compound	symmetry	system	theory	remark	result
AgF<sub>2</sub>H	P6<sub>3</sub>/mmc	shear strain of +3% between the [1-100] and [0001] directions	PBEsol	-	theoretical minimum vertical band gap 1.436 eV
Mn4HgSTe4	R3m	on the lattice of Mg4HgSTe4	HSE06	-	largest local magnetic moment (spin contribution) 4.709 μB
half-Heusler YNiBi	F-43m	-	PBEsol	without LO-TO splitting	highest Γ-point phonon frequency 185 cm-1
CaEu<sub>3</sub>Sn<sub>8</sub>	P-3m1	-	r2SCAN	-	N(E) within ~0.4 eV of E<sub>F</sub> 0.531 states/eV per atom; spin polarization near the Fermi level 82.45 %; largest normal-mode wavenumber at the simulation cell's Brillouin-zone center 164.8 cm-1; largest local magnetic moment (spin contribution) 6.967 μB; ΔH<sub>mix</sub> relative to CaSn<sub>2</sub> (P-3m1) and EuSn<sub>2</sub> (P-3m1) 0.414 meV atom⁻¹
Ru<sub>3</sub>Pd<sub>3</sub>Ge<sub>2</sub>Si	P-6	-	PBEsol	-	second-order elastic constant C<sub>33</sub> 239.7 GPa; second-order elastic constant C<sub>44</sub> 78.85 GPa; Poisson's ratio (Hill) 0.392; longitudinal sound velocity v<sub>l</sub> (polycrystalline) 5.133 km/s; polycrystalline transverse sound velocity 2.164 km/s; Θ<sub>D</sub> (elastic) 299.9 K
Ba2TlInBr5Cl	P1	-	MACE-MPA-0 (machine-learned potential)	-	bulk modulus 14 GPa
LaYLuF<sub>3</sub>Br<sub>6</sub>	Cm	-	r2SCAN+D3(BJ)	-	formation energy from the elements -3.03 eV/atom
CoCu5	P2/m	-	PBEsol	-	atomic volume 11.2 Å³ per atom
Nb2Ti2CN2	Imm2	-	PBEsol	-	wavenumber of the lowest-lying optical phonon at the Brillouin zone centre (negative if imaginary) 175.2 cm-1; electron-phonon coupling constant λ 0.559; electron mean free path at 300 K 3.509 nm
K<sub>2</sub>LuInO<sub>4</sub>	P2/m	-	MVS	doubtful	reciprocal of the direction-averaged inverse hole effective mass 1.838 m_e
SbTlF<sub>6</sub>	R-3	-	SevenNet-l3i5 (machine-learned potential)	-	atomic volume 23.0 Å³ per atom
CuC2N2Te2	P-1	-	r2SCAN+D3(BJ)	-	N(E) within ~0.2 eV of E<sub>F</sub> 0.113 states/eV per atom